Calculated properties

formula	symmetry	case	functional	result
Mg2Pt23Ti3	No. 166	-	r2SCAN meta-GGA	formation enthalpy -0.59 eV/atom
γ-magnesium orthogermanate	-	-	the study of doping limits (r²SCAN, against HSE06's band edges)	EF − EV at the p-type doping limit 1.40 eV; EC − EF at the n-type doping limit 0.15 eV
Cu11Ga4Zn	No. 35	-	r2SCAN meta-GGA	D_calc 8.81 g cm⁻³; formation energy ΔEcp relative to the most competing phases 10 meV/atom; cohesive energy 3.58 eV/atom; DOS at EF 0.30 per eV per atom
Ni2Ta3Ti	No. 42	-	r2SCAN meta-GGA	D_calc 12.88 g cm⁻³; cohesive energy 6.56 eV/atom; DOS at EF 1.023 per eV per atom
MnO6Si2Sn	No. 15	-	r²SCAN+U	shear elastic modulus 44 GPa; Young's modulus 116 GPa
Ca9Y2O12	C2/m	-	r²SCANh	net spin moment 0.00 μB/atom
NO2Zr6	No. 162	-	r2SCAN meta-GGA	net spin moment 0.00 μB/atom
Cs3S3Ti(01-1) surface	No. 2	-	r2SCAN meta-GGA	E_surf 0.19 J m⁻²
Au13Cu2	No. 2	neutral Cu vacancy, Cu-rich	r2SCAN meta-GGA	ΔEf 0.45 eV
Au24Ba11CsTh4Zn8	No. 183	-	r2SCAN meta-GGA	calculated VBM–CBM gap 0.00 eV
AcTe3	No. 63	-	r²SCAN+D4	shear elastic modulus 22 GPa; Young's modulus 56 GPa
Ga7Pt2Ru4(112) surface	No. 139	-	r2SCAN meta-GGA	E_vac − EF 4.80 eV
S8Ti7	No. 38	-	PBEsol, for its lowest face	surface energy 0.19 J m⁻²; Φ 5.60 eV
PbCu16Al16Te15S16	P1	-	B3LYP	net spin moment 0.00 μB/atom
TaNi13Pd2Al4	C2/m	-	r2SCAN meta-GGA	net spin moment 0.12 μB/atom
Mo15RuW16	No. 71	neutral Mo vacancy	r2SCAN meta-GGA	vacancy-induced change in total magnetic moment 0.00 μB
ordered LiBa0.75Sr0.25P	No. 164	-	HSE06 hybrid DFT	net spin moment 0.00 μB/atom
LaO4U	No. 141	-	HSE06 hybrid DFT	calculated VBM–CBM gap 2.59 eV
Cl7RhTi(100) surface	No. 48	-	r2SCAN meta-GGA	non-dissociative H2 adsorption energy with the r2SCAN functional -0.69 eV
Mg5PbPd5Rh(001) surface	No. 123	-	r2SCAN meta-GGA	E_vac − EF 3.88 eV
Ni17Ta4Te4	No. 99	-	r2SCAN meta-GGA	atomic volume 14.4 Å3/atom
Hf2Zr4Ru5Pt2	I4/mmm	-	r2SCAN meta-GGA	formation enthalpy -0.83 eV/atom
BeSe2Zn	No. 122	P substituting for Se	the study of a defect in DD-RSH-CAM (with r²SCAN's lattice and size correction)	donor level below the CBM (DD-RSH-CAM) 3.19 eV; defect acceptor level above the VBM (DD-RSH-CAM) 1.01 eV; min(ET − EV, EC − ET) for the deepest defect level in DD-RSH-CAM 1.01 eV
Pt3Th(111) surface	No. 221	-	r2SCAN meta-GGA	E_vac − EF 4.12 eV